DFT results

According to r²SCAN, YI2 in R3m has a heat of formation of -1.49 eV atom⁻¹.
According to r2SCAN+DMFT at 600 K with a fixed double counting, paramagnetic, from the conductivity under 0.5 eV, ErCo2B2 in I4/mmm (double counting: fixed, bands: r2scan, kelvin: 600, wavelength: 5000) has a plasma energy ħω_p from σ_1(ω) below 0.5 eV in dynamical mean-field theory of 4.40 eV.
According to r2SCAN, harmonic, CdIn2GeN4 in Pmn21 has a lowest Γ-point optical phonon frequency (r2SCAN, negative if imaginary) of 86 cm⁻¹, a highest Γ-point phonon frequency without LO-TO splitting (r2SCAN) of 720 cm⁻¹, a lowest cell-doubling phonon frequency (r2SCAN, negative if imaginary) of 66 cm⁻¹, a max. imag. phonon freq. (r2SCAN, listed as negative, 0 if none) of 0 cm⁻¹, an upper limit of the r2SCAN phonon spectrum of 734 cm⁻¹ and a centre of gravity of the r²SCAN vibrational density of states of 357 cm⁻¹.
At the r²SCAN level, the Zr3Ru2CuIn3 (20-21) surface in P-62m shows a surface energy σ of 1.60 J/m².
According to r²SCAN, Tl2Pb2O3 in P21/c has a bulk modulus of 24 GPa.
At the r²SCAN level, Bi2TiO5 in Pnma shows a heat of formation of -2.06 eV atom⁻¹.
At the r2SCAN+rVV10 level, AcTe3 in Cmcm shows a plasma frequency along the b axis of 0.46 eV, a plasma frequency for light polarized along c of 7.03 eV and a largest principal value of the plasma frequency tensor of 7.03 eV.
At the PBEsol level, the (061) surface of BaCu4Te2 in Cmmm shows a surface energy σ of 0.49 J/m².